DFT results

r2SCAN+rVV10 predicts that HfZr<sub>3</sub>Bi<sub>4</sub> [Pmmn] has a density of states within about 0.4 eV of the Fermi level of 0.549 states/eV per atom.
r2SCAN+SOC predicts that a neutral Li<sub>Re</sub> center in LiReO<sub>3</sub> [R3c] (40-atom cell, from the pure elements) (remark: doubtful: it includes the strain energy of another functional's geometry) has a defect formation energy of -2.16 eV.
r2SCAN+D3(BJ)+SOC predicts that the (001) surface of ZrTa5Mo6 [Immm] (20.4 Å film) has a work function of 4.73 eV.
MACE-MPA-0+D3(BJ) (machine-learned potential) predicts that a two-dimensional crystal of InGeTe<sub>3</sub> [R-3] (1 layer) has an energy of formation of -0.05 eV/atom.
TM predicts that Cr substituting for Al (4-fold site) in rhombohedral Al4C3 [R-3m] (1 in 36) (remark: doubtful: it includes the strain energy of another functional's geometry) has a substitution energy of 2.32 eV.
TASK gives CdCo<sub>2</sub>F<sub>6</sub> [P-31m] a largest spin moment on one atom of 2.794 μB.
vdW-DF2 predicts that monoclinic cesium copper silver arsenide (Cs4CuAgAs2) [C2/m, monoclinic] has a hole mass (harmonic mean over directions) of 1.319 m_e.
PET-OMat-S (machine-learned potential) gives a Ga<sub>Cd</sub> center (site 2 of 5) in Cd<sub>5</sub>ZnS<sub>3</sub>Te<sub>3</sub> [Cm] (1 in 15) a substitution energy of 0.68 eV.
PBEsol+DMFT gives AuNiBi<sub>2</sub> [P-3m1] a largest lasting moment of a d shell in the paramagnet of 0.052 μB and a largest instantaneous moment of a d shell of 0.952 μB.
HSE06 predicts that TaTiP<sub>2</sub> [Pc] has a calculated band gap of 0.00 eV.
rVV10 predicts that Y<sub>2</sub>SbTe [P4/mmm] (remark: doubtful) has a density of states within about 0.4 eV of the Fermi level of 0.383 states/eV per atom.
PBEsol gives Zr3TiN [C2/m] an energy of formation of -0.80 eV/atom.